First-principles data

We ran DFT-r2SCAN on an O atom (bonded to 2 In and 3 Zn; to 2 In and 2 Zn without the defect; 2.67 Å from the defect) at an O vacancy (charge 0; the missing O was bonded to 2 In and 2 Zn; nearest metals Zn at 1.7 Å, In at 1.8 Å, In at 2.1 Å, Zn at 2.3 Å and Zn at 3.0 Å) in a-InZnO (In:Zn = 1:1) (remark: such values missed their lab check; a learned potential made the glass) and found that its ¹⁷O quadrupolar coupling constant C_Q is -1.42 MHz and its electric-field-gradient (EFG) asymmetry η is 0.83. When an O atom (bonded to 2 In and 1 Zn at 1.93 to 2.10 Å) in amorphous In-Zn oxide (In:Zn = 1:2) (defect-free, quenched sample 4) is calculated with r2SCAN with semicore states (remark: such values missed their lab check; a learned potential made the glass), the ¹⁷O quadrupolar coupling constant C_Q is 3.09 MHz. When an O atom (bonded to 1 Ga and 3 Zn; to 1 Ga and 2 Zn without the defect; 2.46 Å from the defect) at interstitial H (charge -1; as H on metal; nearest metals Zn at 1.7 Å, Ga at 1.8 Å, Ga at 2.7 Å, Zn at 2.8 Å and Zn at 3.0 Å) in amorphous Ga-Zn oxide (Ga:Zn = 1:2) is calculated with DFT-r2SCAN (remark: such values missed their lab check; a learned potential made the glass; usually not the lowest form at this charge; includes a lasting rearrangement of the glass), the ¹⁷O quadrupolar coupling constant C_Q is 2.88 MHz and the electric-field-gradient (EFG) asymmetry η is 0.23. When an O atom (bonded to 3 Ga at 1.85 to 1.91 Å) (the lower in coupling of 2 such) in a-GaZnO (Ga:Zn = 5:1) (quenched sample no. 5, free of defects) is calculated with r2SCAN with semicore states (remark: such values missed their lab check; a learned potential made the glass), the ¹⁷O quadrupolar coupling constant C_Q is 5.72 MHz. When an O atom (bonded to 2 Ga and 2 Zn; 2.98 Å from the defect) at an O vacancy holding one H (charge -1; as H on metal; the missing O was bonded to 2 Ga and 1 Zn; nearest metals Ga at 1.5 Å, Ga at 1.6 Å, Zn at 2.0 Å, Ga at 3.5 Å and Zn at 3.5 Å) in amorphous multicomponent oxide with In, Ga and Zn cations in a mole ratio of 1:3:2 is calculated with LAK on r2SCAN geometries (remark: such values missed their lab check; a learned potential made the glass; metals trap two of the electrons, and in HSE06 such forms are almost never as stable as charge +1), the ¹⁷O quadrupolar coupling constant C_Q is -3.00 MHz. We ran DFT-r2SCAN on an O atom (bonded to 2 In and 1 Ga; to 2 In and 2 Ga without the defect; 3.94 Å from the defect) at an O vacancy with one H 4.3 Å away (charge -1; as H on metal; the missing O was bonded to 2 In and 1 Ga; the metals nearest to the vacant site are In at 1.8 Å, In at 2.0 Å, In at 2.2 Å, In at 2.3 Å and In at 3.8 Å) in a-InGaO (In:Ga = 2:1) (remark: such values missed their lab check; a learned potential made the glass; it may ionize in a larger cell; metals trap two of the electrons, and in HSE06 such forms are almost never as stable as charge +1) and found that its ¹⁷O quadrupolar coupling constant C_Q is 2.78 MHz and its electric-field-gradient (EFG) asymmetry η is 0.85. When an O atom (bonded to 2 Ga and 2 Zn; 3.76 Å from the defect) at interstitial H (charge +1; as a hydroxyl; nearest metals Zn at 2.2 Å, Ga at 2.3 Å, Zn at 2.4 Å, Zn at 2.6 Å and Ga at 2.6 Å) in a-GaZnO (Ga:Zn = 1:1) is calculated with HSE06 on r2SCAN geometries (remark: such values missed their lab check; a learned potential made the glass), the ¹⁷O quadrupolar coupling constant C_Q is 2.57 MHz. When an O atom (bonded to 3 Ga; 2.55 Å from the defect) at an O vacancy holding one H (charge +1; as H on metal; the missing O was bonded to 3 Ga; nearest metals Ga at 1.9 Å, Ga at 2.2 Å, Ga at 2.6 Å, Ga at 2.7 Å and Ga at 2.9 Å) in amorphous Ga2O3 is calculated with HSE06 on r2SCAN geometries (remark: such values missed their lab check; a learned potential made the glass), the ¹⁷O quadrupolar coupling constant C_Q is 5.36 MHz. We ran HSE06 on r2SCAN geometries on an O atom (bonded to 1 In and 2 Ga; 2.80 Å from the defect) at interstitial H (charge -1; as H on metal; nearest metals Ga at 1.9 Å, In at 1.9 Å, Ga at 3.0 Å, Ga at 3.2 Å and Ga at 3.5 Å) in a-InGaO (In:Ga = 1:5) (remark: such values missed their lab check; a learned potential made the glass; usually not the lowest form at this charge) and found that its ¹⁷O quadrupolar coupling constant C_Q is 5.92 MHz. We ran HSE06 on r2SCAN geometries on an O atom (bonded to 3 In and 1 Ga; to 2 In and 1 Ga without the defect; 3.54 Å from the defect) at an O vacancy (charge +2; the missing O was bonded to 2 In, 1 Ga and 1 Zn; nearest metals In at 2.3 Å, In at 2.6 Å, Zn at 2.7 Å, Ga at 2.7 Å and In at 3.4 Å) in amorphous multicomponent oxide with In, Ga and Zn cations in a mole ratio of 2:3:1 (remark: such values missed their lab check; a learned potential made the glass) and found that its ¹⁷O quadrupolar coupling constant C_Q is 3.11 MHz. We ran LAK on r2SCAN geometries on an O atom (bonded to 1 In and 3 Zn at 2.00 to 2.26 Å) in a-InZnO (In:Zn = 1:5) (quenched sample no. 6, free of defects) (remark: such values missed their lab check; a learned potential made the glass) and found that its ¹⁷O quadrupolar coupling constant C_Q is 3.89 MHz. When an O atom (bonded to 2 In and 2 Zn; 3.64 Å from the defect) at an O vacancy with one H 2.8 Å away (charge -1; as H on metal; the missing O was bonded to 1 In, 1 Ga and 2 Zn; the metals nearest to the vacant site are Ga at 1.5 Å, In at 1.8 Å, Zn at 2.7 Å, Zn at 2.9 Å and Zn at 3.0 Å) in amorphous multicomponent oxide with In, Ga and Zn cations in a mole ratio of 3:1:2 is calculated with DFT-r2SCAN (remark: such values missed their lab check; a learned potential made the glass; it may ionize in a larger cell; metals trap two of the electrons, and in HSE06 such forms are almost never as stable as charge +1; the sign means little, as η is near 1), the ¹⁷O quadrupolar coupling constant C_Q is 2.24 MHz and the electric-field-gradient (EFG) asymmetry η is 0.94. We ran HSE06 on r2SCAN geometries on an O atom (bonded to 2 Ga and 1 Zn; to 2 Ga and 2 Zn without the defect; 2.99 Å from the defect) at an O vacancy holding one H (charge +1; as H on metal; the missing O was bonded to 2 Ga and 2 Zn; nearest metals Ga at 1.7 Å, Ga at 2.2 Å, Zn at 2.5 Å, Zn at 2.5 Å and Zn at 2.9 Å) in a-GaZnO (Ga:Zn = 2:1) (remark: such values missed their lab check; a learned potential made the glass) and found that its ¹⁷O quadrupolar coupling constant C_Q is 3.30 MHz. We ran LAK on r2SCAN geometries on an O atom (bonded to 1 Ga and 3 Zn; 2.81 Å from the defect) at an O vacancy holding one H (charge +1; as H on metal; the missing O was bonded to 1 Ga and 2 Zn; nearest metals Ga at 1.7 Å, Zn at 1.9 Å, Zn at 2.1 Å, Ga at 3.2 Å and Zn at 3.2 Å) in a-GaZnO (Ga:Zn = 1:5) (remark: such values missed their lab check; a learned potential made the glass) and found that its ¹⁷O quadrupolar coupling constant C_Q is -2.91 MHz. We ran LAK on r2SCAN geometries on an O atom (bonded to 1 In, 2 Ga and 1 Zn; 3.92 Å from the defect) at interstitial H (charge -1; as a hydroxyl; nearest metals In at 2.6 Å, Zn at 2.6 Å, In at 2.7 Å, Ga at 2.8 Å and Ga at 3.0 Å) in amorphous multicomponent oxide with In, Ga and Zn cations in a mole ratio of 3:2:1 (remark: such values missed their lab check; a learned potential made the glass; it may ionize in a larger cell; metals trap two of the electrons, and in HSE06 such forms are almost never as stable as charge +1) and found that its ¹⁷O quadrupolar coupling constant C_Q is -2.46 MHz. When an O atom (bonded to 3 In and 1 Zn; 3.97 Å from the defect) at an O vacancy holding one H (charge +1; as H on metal; the missing O was bonded to 4 In; nearest metals In at 2.1 Å, In at 2.2 Å, In at 2.2 Å, In at 2.4 Å and In at 3.8 Å) in amorphous In-Zn oxide (In:Zn = 5:1) is calculated with LAK on r2SCAN geometries (remark: such values missed their lab check; a learned potential made the glass; includes a lasting rearrangement of the glass), the ¹⁷O quadrupolar coupling constant C_Q is 2.89 MHz. When an O atom (bonded to 1 In, 1 Ga and 1 Zn at 1.83 to 2.14 Å) in amorphous InGaZnO4 (cooled at 3 K/ps) (defect-free, quenched sample 6) is calculated with LAK on r2SCAN geometries (remark: such values missed their lab check; a learned potential made the glass), the ¹⁷O quadrupolar coupling constant C_Q is 3.87 MHz. When an O atom (bonded to 1 In and 2 Ga; 3.81 Å from the defect) at interstitial H (charge -1; as H on metal; nearest metals Zn at 1.7 Å, Ga at 1.8 Å, In at 2.6 Å, Ga at 3.0 Å and Zn at 3.0 Å) in amorphous multicomponent oxide with In, Ga and Zn cations in a mole ratio of 2:1:3 is calculated with LAK on r2SCAN geometries (remark: such values missed their lab check; a learned potential made the glass; usually not the lowest form at this charge), the ¹⁷O quadrupolar coupling constant C_Q is 4.32 MHz. We ran LAK on r2SCAN geometries on an O atom (bonded to 3 Ga at 1.84 to 2.02 Å) in amorphous In-Ga-Zn oxide (In:Ga:Zn = 1:4:1) (defect-free, quenched sample 3) (remark: such values missed their lab check; a learned potential made the glass) and found that its ¹⁷O quadrupolar coupling constant C_Q is 5.84 MHz. When an O atom (bonded to 1 In and 2 Ga at 1.89 to 2.11 Å) in a-InGaO (In:Ga = 1:1) (quenched sample no. 8, free of defects) is calculated with r2SCAN with semicore states (remark: such values missed their lab check; a learned potential made the glass), the ¹⁷O quadrupolar coupling constant C_Q is -2.91 MHz. When an O atom (bonded to 2 In and 1 Ga; 3.86 Å from the defect) at an O vacancy (charge +2; the missing O was bonded to 3 In and 1 Ga; nearest metals In at 2.1 Å, In at 2.2 Å, In at 2.6 Å, Ga at 2.6 Å and In at 3.6 Å) in a-InGaO (In:Ga = 3:1) is calculated with DFT-r2SCAN (remark: such values missed their lab check; a learned potential made the glass), the ¹⁷O quadrupolar coupling constant C_Q is 5.18 MHz and the electric-field-gradient (EFG) asymmetry η is 0.69. We ran LAK on r2SCAN geometries on an O atom (bonded to 3 In and 1 Zn; 2.90 Å from the defect) at an O vacancy holding one H (charge -1; as H on metal; the missing O was bonded to 3 In and 1 Ga; nearest metals In at 2.2 Å, In at 2.6 Å, Ga at 2.7 Å, In at 2.8 Å and In at 3.3 Å) in amorphous multicomponent oxide with In, Ga and Zn cations in a mole ratio of 5:1:6 (remark: such values missed their lab check; a learned potential made the glass; it may ionize in a larger cell; metals trap two of the electrons, and in HSE06 such forms are almost never as stable as charge +1) and found that its ¹⁷O quadrupolar coupling constant C_Q is -2.78 MHz. We ran LAK on r2SCAN geometries on an O atom (bonded to 3 In; 3.53 Å from the defect) at an O vacancy holding one H (charge -1; as H on metal; the missing O was bonded to 2 In, 1 Ga and 1 Zn; nearest metals In at 1.7 Å, Ga at 1.8 Å, Zn at 2.3 Å, In at 2.5 Å and Zn at 3.8 Å) in amorphous multicomponent oxide with In, Ga and Zn cations in a mole ratio of 4:1:1 (remark: such values missed their lab check; a learned potential made the glass; metals trap two of the electrons, and in HSE06 such forms are almost never as stable as charge +1) and found that its ¹⁷O quadrupolar coupling constant C_Q is 3.79 MHz. We ran r2SCAN with semicore states on an O atom (bonded to 4 In at 2.11 to 2.25 Å) in amorphous In2O3 (quenched sample no. 6, free of defects) (remark: such values missed their lab check; a learned potential made the glass) and found that its ¹⁷O quadrupolar coupling constant C_Q is 2.12 MHz. We ran DFT-r2SCAN on an O atom (bonded to 2 Ga and 1 Zn; 3.52 Å from the defect) at an O vacancy (charge 0; the missing O was bonded to 4 Zn; nearest metals Zn at 1.6 Å, Zn at 1.8 Å, Zn at 1.8 Å, Zn at 2.9 Å and Zn at 3.1 Å) in amorphous multicomponent oxide with In, Ga and Zn cations in a mole ratio of 1:3:6 (remark: such values missed their lab check; a learned potential made the glass) and found that its ¹⁷O quadrupolar coupling constant C_Q is 5.32 MHz and its electric-field-gradient (EFG) asymmetry η is 0.78. We ran LAK on r2SCAN geometries on an O atom (bonded to 2 In and 1 Ga; 2.15 Å from the defect) at interstitial H (charge +1; as a hydroxyl; nearest metals Ga at 2.4 Å, Zn at 2.4 Å, Ga at 2.9 Å, Zn at 3.0 Å and In at 3.3 Å) in amorphous In-Ga-Zn oxide (In:Ga:Zn = 2:1:2) (remark: such values missed their lab check; a learned potential made the glass) and found that its ¹⁷O quadrupolar coupling constant C_Q is 4.46 MHz.